Formula  Space group  Case  Functional  ΔH<sub>f</sub> [eV per atom]
BaSm<sub>2</sub>CoO<sub>5</sub>  Immm  -  HSE06  -2.9
Be<sub>2</sub>ScF<sub>7</sub>  Pa-3  -  PBE0  -3.7
CoScF<sub>6</sub>  P2<sub>1</sub>/c  -  r²SCAN+U  -3.2
Li<sub>2</sub>CeP<sub>2</sub>  P-3m1  -  r2SCAN  -1.1
Sr3Ni3MoF24  R3m  no spin  r2SCAN  -2.6
GdCmO3  P-3m1  -  r2SCAN  -3.6
RbPN<sub>2</sub>  Fd-3m  -  r2SCAN  -0.6
ScOsSi  P-62m  -  PBE  -0.8